Calculated properties

crystal & space group & system & functional & remark & result \\
\hline
AlSbO4 & Pna21 & (110) surface & r2SCAN+rVV10 & - & VBM depth below vacuum 7.5 eV \\
monoclinic GdO$_4$Ru (010) surface & C2/c & - & r2SCAN & - & ΔE_H* (anion site) -1.15 eV \\
tetragonal BaLaLuO$_3$ReSi & P4/nmm & - & r2SCAN & - & density 8.39 g/cm³; crystal binding energy relative to isolated atoms 6.32 eV atom⁻¹; density of states at the Fermi energy 0.214 per eV per atom \\
PrEr3S6 & P21/m & - & r2SCAN & - & E$_{form}$ -2.4 eV atom⁻¹ \\
tetragonal MnO$_8$Ti$_3$ (112) surface & P$\bar{4}$m2 & on: cation & r2SCAN & - & E$_{ads}$(H$_2$O) on a metal or metalloid ion -1.31 eV; E$_{ads}$(NH$_3$) on a metal or metalloid ion -1.64 eV; H$_2$O adsorption energy minus NH$_3$ adsorption energy on a metal/metalloid cation 0.33 eV \\
In3Se2 & R-3m & - & r2SCAN+rVV10 & - & E$_{form}$ -0.5 eV atom⁻¹ \\
rhombohedral Al$_3$MoO$_6$ & R32 & - & r2SCAN+U & - & incompressibility 238 GPa \\
trigonal O$_8$Zr$_{15}$ & P31m & - & r2SCAN & - & density 6.73 g/cm³; E$_{compound}$ − E$_{competing}$ phases 66 meV/atom; crystal binding energy relative to isolated atoms 6.70 eV atom⁻¹; density of states at the Fermi energy 0.33 per eV per atom \\
Ti3GaN & Cmcm & - & r2SCAN & - & atomic volume 14 Å3/atom \\
GaVF5 & C2/c & (110) surface & r2SCAN+U & - & E$_{surf}$ 0.8 J/m² \\
tetragonal In$_2$PSb & I$\bar{4}$2d & H interstitial & r2SCAN+rVV10 & may include the filling of a band & E$_{bind}$ (single H interstitial) -1.42 eV \\
In2GaAlAs4 & I-4 & - & HSE06 & - & atomic volume 26 Å3/atom \\
Na2MgPt3 & P63/mmc & - & r2SCAN & - & E$_{form}$ -0.5 eV atom⁻¹ \\
triclinic CuTiO$_3$ (copper titanate) & P$\bar{1}$ & - & r2SCAN+U & - & incompressibility 128 GPa \\
CsNb16Si4Te16 & P4/m & - & r2SCAN+rVV10 & - & average surface energy of the equilibrium crystal shape 0.20 J/m²; surface area fraction of the dominant form on the equilibrium crystal shape 63 %; flatness of the Wulff polyhedron 1; elongation of the Wulff polyhedron 8.29; sphericity of the Wulff shape 0.62; E$_f$ of a 5 nm nanoparticle -0.684 eV atom⁻¹ \\
Cd3AsCl3 & Pnma & - & r2SCAN+rVV10 & - & density 4.60 g/cm³; E$_{compound}$ − E$_{competing}$ phases 11 meV/atom; crystal binding energy relative to isolated atoms 2.53 eV atom⁻¹ \\
orthorhombic Sb$_2$SiZr$_6$ & Immm & - & r2SCAN & - & shear elastic modulus 50 GPa; Young modulus 131 GPa \\
Ba7I2F12 & P-6 & (10-10) surface & r2SCAN & - & E$_{surf}$ 0.4 J/m² \\
cubic MgNi$_2$O$_3$ & Fm$\bar{3}$m & ion: O, by: vacancy, directions: 1 & a search for hops corrected in HSE06 (with a learned potential, which alone relaxed some or all structures) & here with no correction for the supercell's size & E$_m$(V_O) along the lowest-barrier path (HSE06) 2.70 eV \\
tetragonal Al$_2$O$_6$W & P4$_2$/mnm & - & HSE06 & - & calculated band gap 3.1 eV \\
orthorhombic AgAlO$_2$ (silver aluminate) & Pna2$_1$ & substitutional Be on the Al site & the study of a defect (r2SCAN+rVV10, against HSE06's band edges) & - & dopant defect formation energy with E$_F$ at the centre of the gap 1.21 eV \\
IrN3F3 & P212121 & (011) surface & r2SCAN & - & non-dissociative H$_2$ adsorption energy with the r2SCAN functional -1.33 eV \\
monoclinic AlPd$_2$Si (100) surface & P2$_1$ & - & r2SCAN & - & work function φ 4.7 eV \\
CsHfZrTi4GaSi9Te2 & Pmm2 & - & r2SCAN+rVV10 & - & E$_{form}$ -0.7 eV atom⁻¹ \\